Simulation summary

Calculations on threefold vacancy beside Sn and Nb in polar HfO2 at Δμ(O) = −4 eV with VASP (PBEsol, Makov-Payne) yield a first-electron trap depth of 2.82 eV, an optical ionization energy of the first trapped electron of 3.96 eV and an E$_{binding}$ of -0.137 eV.